Simulation summary

β-Si3N4(0001) with 6.0 NH2 and 6.0 NH per nm², band of the symmetric N-H stretch of weakly hydrogen-bonded NH2 bonded to Si (2 modes per cell) at the reacting site before the step N-H* + SiMe2(NMe2)2 → N-SiMe2(NMe2)* + HNMe2, 1.5 nm² cell by r2SCAN+rVV10 (remark: not checked against measurements) → IR band intensity per simulation cell (electric field along the surface normal) 0.0 km/mol